First-principles data

| Crystal | Symmetry | Case | Theory | Remark | Result |
|---|---|---|---|---|---|
| P42/nmc tetragonal HfO₂ containing 6.25% silicon on the metal sites | - | in-plane lattice fixed to the polar phase's (001) plane at -2% biaxial strain, most stable orientation of this phase, one Hf₃₀Si₂O₆₄ special quasirandom structure | r2SCAN+rVV10 | the tetragonal cell is distorted, and is tetragonal only on average | volume per cation site 32.91 Å³; mean in-plane stress (positive if tensile) -2.5 GPa |
| gaseous methoxo(methyl)bis(methylcyclopentadienyl)zirconium (Zr(MeCp)2Me(OMe)) | - | C atom (bonded to 3 H and O), molecule in isolation | r2SCAN ΔSCF on r2SCAN+rVV10 geometries | its lab check passed, but lacked some of these elements | core-level C 1s binding energy (from the vacuum level, calibrated to one measured line) 291.70 eV; core-level C 1s binding-energy shift (relative to C bonded to 4 H in gaseous CH4) 0.86 eV; initial-state part of the C 1s shift (relative to C bonded to 4 H in gaseous CH4) 1.66 eV; final-state (screening) part of the C 1s shift (relative to C bonded to 4 H in gaseous CH4) -0.80 eV |
| Si-for-Cu substitution at the (211) twin boundary in θ-CuAl₂ | - | Cu substitutional site, 2.8 Å off the boundary plane, 1 solute/0.74 nm² | r2SCAN | not checked against measurements | segregation energy from a substitutional site in bulk CuAl2 (negative if bound) 0.28 eV |
| amorphous GaZnO_x (Ga/Zn = 1/1) | - | O atom (bonded to 3 Ga; 3.05 Å from the defect) at an O vacancy holding one H (charge -1; as H on metal; the missing O was bonded to 2 Ga and 1 Zn; nearest metals Ga at 1.9 Å, Zn at 1.9 Å, Ga at 2.4 Å, Zn at 3.2 Å and Ga at 3.3 Å) | r2SCAN | not checked against measurements; a learned potential made the glass; metals trap two of the electrons, and in HSE06 such forms are almost never as stable as charge +1; without the cell's charged background, about 0.2 eV higher per unit of positive charge; with the core hole its sign may differ | initial-state O 1s binding-energy shift (relative to its element's mean in the defect-free film) 0.27 eV; initial-state O 1s binding-energy shift (relative to the same atom without the defect) 0.02 eV |
| gas-phase ion-pair formation e⁻ + AsCl2(NHMe) → AsCl(NHMe)⁺ + Cl⁻ + e⁻ | - | - | CCSD(T)//ωB97X-D3(BJ) | not checked against measurements | thermochemical threshold energy at 0 K 6.80 eV |
| non-crystalline InGaZnO₄ | - | O atom (bonded to 2 In and 1 Ga; 2.62 Å from the defect) at interstitial H (charge -1; as H on metal; nearest metals In at 1.8 Å, Zn at 2.0 Å, In at 2.2 Å, In at 2.7 Å and Zn at 2.8 Å) | HSE06 on r2SCAN geometries | such values missed their lab check; a learned potential made the glass; usually not the lowest form at this charge | quadrupole coupling C_Q of ¹⁷O 5.81 MHz |
| step in which adsorbed CH₂CHC(O)CHCCHC and adsorbed O react to give adsorbed CHCHC(O)CHCCHC and adsorbed OH on Ni(111) | - | - | rev-vdW-DF2 | - | C-H distance in the transition state (breaking bond) 1.46 Å; H-O distance in the transition state (forming bond) 1.23 Å; magnitude of the transition state's imaginary frequency (rigid slab) 1562 cm-1; net Bader charge on the adsorbate in the transition state -2.06 e; zero-point correction to the forward barrier -0.16 eV |
| HfSiO4 | I41/amd | P on Si's site, net spin 0 μB at charge -1 and 1 μB at charge -2 | DD-r2SCAN | it has rearranged away from the named sites; one charge is never the lowest (negative U) | mass-weighted displacement ΔQ between the charge states (-1/-2) 3.83 amu^½ Å; largest displacement of an atom between the charge states (-1/-2) 0.45 Å |
| α-AlF3(01-12) at its fivefold site | - | ligand transfer F* + BCl3 → Cl* + BFCl2, which hands Cl to a top Al atom (originally bonded to 5 F), 1.92 nm² cell | r2SCAN+rVV10 | the ligand ends on another atom | Cl-Al distance in the product between the atoms that were meant to bond 3.82 Å |
| gas-phase dissociative ionization e⁻ + GeF4(NHMe2) → GeF3(NHMe2)⁺ + F + 2 e⁻ | - | - | PBE0-D3(BJ)//ωB97X-D3(BJ) | not checked against measurements | thermochemical threshold energy at 0 K 11.64 eV |
| conversion of Al(CH₃CH(CH₂)CH₃)3* and ScBr₃* into Al(CH₃CH(CH₂)CH₃)3Br* and ScBr₂* on aluminum/scandium-terminated Al₃Sc(111) | - | - | RPBE//rev-vdW-DF2 | no saddle was found on the path; the top lies below the separated reactants or products | energy of the proposed path's top above the separately adsorbed reactants 1.00 eV |
| α-quartz silica | P3₂21, no. 154 | silicon–oxygen divacancy, charge 0, atom: O with 2 Si at 1.59 Å, 2.5 Å from the defect | r2SCAN ΔSCF | such values missed their lab check; the pair came apart as it relaxed | core-level O 1s binding-energy shift (relative to the perfect crystal) -0.22 eV; initial-state part of the O 1s shift (relative to the perfect crystal) -0.28 eV; final-state (screening) part of the O 1s shift (relative to the perfect crystal) 0.06 eV |